amorphous Al2O3 with 7.2 OH per nm², reaction O-H* + RuCpEt(CO)2 → O-Ru(C5H5)(CO)2* + C2H6 (RuCpEt(CO)2 = dicarbonyl(cyclopentadienyl)(ethyl)ruthenium), 1.11 nm² cell by ωB97M-V//r2SCAN+rVV10 (remark: r2SCAN+rVV10 missed its lab check on barriers; includes a surface proton's move; one patch of a glass that a learned potential made; the saddle may be that of another motion; the slab has a lower form) → ΔE‡ (from the adsorbed state) 1.71 eV
GaSb(110) clean surface, reaction N (adatom) + Sb (top layer) → N (top layer) + Sb (adatom) (an adatom's exchange into the top layer), periodic surface cell, 1.58 nm² by RPBE//r2SCAN+rVV10 (remark: not checked against measurements; other bonds change too) → forward reaction barrier, Ea,fwd 0.51 eV, reverse barrier 0.32 eV
Ge(100)-(2×1), with one H on each dimer atom, reaction Ge-H* + SiH3Cl → Ge-SiH3* + HCl, 1.28 nm² cell by r2SCAN+rVV10 (remark: this method missed its lab check on barriers) → ΔE‡ (from the adsorbed state) 1.69 eV, saddle-point energy relative to the isolated reactants 1.42 eV
amorphous SiO2 with 4.1 OH per nm², reaction O-H* + BuCCH → O-(BuCCH·H)* (BuCCH = 1-hexyne), 1.45 nm² cell by r2SCAN+rVV10 (remark: this method missed its lab check on barriers; one patch of a glass that a learned potential made; the slab has a lower form) → ΔE‡ (from the adsorbed state) 1.51 eV, saddle-point energy relative to the isolated reactants 0.55 eV
clean Si0.5Ge0.5(001)-2×1, strained to the lattice of Si (−2.0%), reaction SiH2Cl2(g) → SiHCl2* + H* (dissociative adsorption) at the two atoms of one dimer (bare Ge and bare Ge), 2.36 nm² cell by HSE06-D3(BJ)//r2SCAN+rVV10 (remark: r2SCAN+rVV10 missed its lab check on barriers; one random arrangement of the alloy) → transition-state energy relative to the adsorbed state 0.60 eV, energy of the transition state above the separated reactants 0.07 eV, reverse barrier 1.87 eV, overall kinetic barrier (largest cumulative energy climb between any state and a later one) 0.60 eV
4H-SiC(000-1), with one F on each top C atom, etch step F2(g) → F (near the surface, with no covalent bond to it) + F (on its neighbour Si), with the surface's C-Si parted (the first reaction of F2 near the C-Si back bond of (*Si)3CF), 0.98 nm^2 surface supercell by rev-vdW-DF2//r2SCAN+rVV10 (remark: r2SCAN+rVV10 missed its lab check on barriers; another bond may react more easily; on the hexagonally stacked one of this polytype's two terraces) → ΔE‡ relative to the adsorbed state 0.96 eV, ΔETS (relative to the separated reactants) 0.90 eV, reverse barrier 1.25 eV, overall barrier height, max(Ej − Ei) for state j after state i 0.96 eV
hydroxylated ZrO2 (monoclinic) (-111), 4.5 bridging OH/nm^2, reaction O-H* + (O)2Zr(C5H5)(NMe2)* → (O)3Zr(C5H5)* + HNMe2 (later ligand exchange; following O-H* + ZrCp(NMe2)3 → O-Zr(C5H5)(NMe2)2* + HNMe2 and then O-H* + O-Zr(C5H5)(NMe2)2* → (O)2Zr(C5H5)(NMe2)* + HNMe2; the grafted Zr is bonded to three O of the surface), periodic surface cell, 1.33 nm² by RPBE//r2SCAN+rVV10 (remark: r2SCAN+rVV10 missed its lab check on barriers) → forward reaction barrier, Ea,fwd 1.01 eV, reverse barrier from the adsorbed products 0.92 eV, ΔE‡_overall, largest rise from any state to a subsequent one, desorption step included 1.01 eV
amorphous Si3N4, surface groups: 4.3 NH2/nm² + 4.3 NH/nm², reaction tBuCOOH → O2CtBu* + H* (by O-H scission, opening one of the surface's Si-N bonds; tBuCOOH = pivalic acid), simulation cell cross-section 1.16 nm² by optB88-vdW//r2SCAN+rVV10 (remark: r2SCAN+rVV10 missed its lab check on barriers; its edge-sharing tetrahedra may be unusually reactive; one patch of a glass that a learned potential made; the slab has a lower form) → ΔE‡ (from the adsorbed state) 0.45 eV, saddle-point energy relative to the isolated reactants -0.69 eV
F-covered Si(110) with one adatom bound to each topmost Si, etch step (*Si)(*SiF)2SiF + H2O(g) + H2O(g) → (*Si)(*SiF)2Si(OH) + HF(g) + H2O(g) (H2O replacing F, with a second H2O as the proton's relay), supercell cross-section 1.25 nm² by HSE06-D3(BJ)//r2SCAN+rVV10 (remark: r2SCAN+rVV10 missed its lab check on barriers; a higher saddle may lie on the way) → intrinsic activation barrier (referenced to the adsorbed reactants) 0.91 eV, ΔETS vs. isolated reactants -0.07 eV, reverse barrier from the adsorbed products 0.13 eV, ΔE_overall (maximum of later-state minus earlier-state energy, incl. desorption) 1.14 eV
clean Si(001)-2×1 with −3.0% in-plane biaxial strain, reaction As (adatom) + Si (top layer) → As (top layer) + Si (adatom) (an adatom's exchange into the top layer), periodic surface cell, 2.22 nm² by RPBE//r2SCAN+rVV10 (remark: not checked against measurements; a bare dimer is flat rather than buckled in some state) → forward reaction barrier, Ea,fwd 0.97 eV, reverse barrier 1.03 eV, overall kinetic barrier (largest cumulative energy climb between any state and a later one) 1.01 eV
hydrogenated amorphous silicon carbonitride (SiCN:H) with 39% H (modelled as Si36N22C28H54), reaction Si-CH3 + NH3 → Si-NH2 + CH4 of one molecule with one Si-CH3 bond, at one 1.87 Å bond picked as typical, with the attacked Si bonded to 2 N and 2 C, and the leaving C to 3 H and 1 Si at angles of 107°, 111° and 115° to the bond by rev-vdW-DF2 on r2SCAN+rVV10 geometries (remark: barely checked against measurements; the glass is a bond-switching model; other bonds change too; probably about 0.2 eV too low, to judge by coupled cluster on molecules; includes the molecule's move from another atom, where it may react more easily) → E_act with respect to the molecule's most favorable state next to the bond 1.16 eV
adsorbate-free Mo(110), reaction SiMe3* → SiMe2* + Me* (further dissociation; following SiMe3(NMe2) → SiMe3* + NMe2*; the grafted Si is bonded to three Mo of the surface), periodic surface cell, 1.12 nm² by rev-vdW-DF2//r2SCAN+rVV10 (remark: not checked against measurements) → forward reaction barrier, Ea,fwd 0.49 eV, reverse barrier 0.42 eV
hydroxylated m-HfO2 (001) surface, bridging OH density 7.6 nm⁻², etch step *Hf + *OH + HF(g) → *Hf-F + H2O(g) (HF turning OH into H2O), 1.06 nm^2 surface supercell by RPBE//r2SCAN+rVV10 (remark: not checked against measurements; the barrier may be largely the molecule's release from another site) → ΔE‡ relative to the adsorbed state 0.31 eV, ΔETS (relative to the separated reactants) 0.07 eV, reverse barrier from the adsorbed products 0.44 eV
TiN(111), with a full layer of O in the places of the next N, and H on one O in three, reaction O-H* + SiMe2(NMe2)2 → O-SiMe2(NMe2)* + HNMe2 (SiMe2(NMe2)2 = bis(dimethylamino)dimethylsilane), 0.93 nm² cell by rev-vdW-DF2//r2SCAN+rVV10 (remark: r2SCAN+rVV10 missed its lab check on barriers; from a constrained structure, not a true saddle) → ΔE‡ (from the adsorbed state) 1.43 eV, saddle-point energy relative to the isolated reactants 0.35 eV
clean tungsten (110) surface, reaction pyrrole → NC4H4* + H* (by N-H scission), simulation cell cross-section 1.13 nm² by RPBE//r2SCAN+rVV10 (remark: r2SCAN+rVV10 missed its lab check on barriers) → ΔE‡ (from the adsorbed state) 1.03 eV, saddle-point energy relative to the isolated reactants 0.02 eV
amorphous TiO2 with 4.1 OH per square nanometre, following O-H* + MoO2Cl2 → O-MoO2Cl* + HCl, reaction MoO2Cl* + H2 → MoHOCl(OH)*, simulation cell cross-section 1.46 nm² by HSE06-D3(BJ)//r2SCAN+rVV10 (remark: not checked against measurements; one patch of a glass that a learned potential made; the precursor's own reaction is doubtful) → ΔE‡ (from the adsorbed state) 1.62 eV, saddle-point energy relative to the isolated reactants 1.56 eV, reaction energy with the products still adsorbed, referenced to the separated reactants -0.02 eV